At the HSE06 level, Ba2EuReO6 (space group Fm-3m) shows a computed bandgap energy of 0.2 eV. At the HSE06 level, perovskite KZnF3 (space group Pm-3m) shows a computed bandgap energy of 6.4 eV.